Calculated properties

Task: estimate the RPBE on rescaled rev-vdW-DF2 geometries result for interstitial boron beneath the stepped Ir(211) surface (most stable subsurface site at depths of 2.15 to 4.3 Å, 1.4 B per nm²) (remark: the same calculation in rev-vdW-DF2 missed its lab check on pure metals).
Answer: absorption energy of B relative to BH3(g) − 3/2 H2(g) (negative = exothermic) -0.14 eV and relative energy vs. surface B 1.74 eV